First-principles data

Calculations on Y3RuAl3Ge2 [P-62m] with r2SCAN meta-GGA yield an ε″ (interband, 3 eV) of 20 and an ε″ (interband, 5 eV) of 9.9.
Calculations on La2ScSn [P4/mmm] with r2SCAN meta-GGA yield an ε″ (interband, 0.5 eV) of 94, an ε″ (interband, 0.75 eV) of 42, an ε″ (interband, 1 eV) of 30, an ε″ (interband, 1.25 eV) of 30, an ε″ (interband, 1.5 eV) of 23 and an ε″ (interband, 2 eV) of 19.
With r2SCAN meta-GGA, we obtain for Ti3InN [C2/m, no. 12] an ε″ (interband, 3 eV) of 12 and an ε″ (interband, 5 eV) of 9.9.
Calculations on GdAs [Fm-3m] with r2SCAN+rVV10 yield an ε″ (interband, 3 eV) of 8.5 and an ε″ (interband, 5 eV) of 9.4.
With r2SCAN meta-GGA, we obtain for Rh2Pt2Zn [C2/m, no. 12] an ε″ (interband, 3 eV) of 15 and an ε″ (interband, 5 eV) of 5.7.
Calculations on Pd2Ge [I4/mmm] with r2SCAN meta-GGA yield an ε″ (interband, 3 eV) of 9.1 and an ε″ (interband, 5 eV) of 5.9.
Calculations on HfNiRhIn [F-43m] with r2SCAN meta-GGA yield an ε″ (interband, 0.5 eV) of 84, an ε″ (interband, 0.75 eV) of 38, an ε″ (interband, 1 eV) of 31, an ε″ (interband, 1.25 eV) of 20, an ε″ (interband, 1.5 eV) of 14 and an ε″ (interband, 2 eV) of 11.
With r2SCAN meta-GGA, we obtain for Nb2VW2Mo4 [C2/m, no. 12] an ε″ (interband, 3 eV) of 21 and an ε″ (interband, 5 eV) of 20.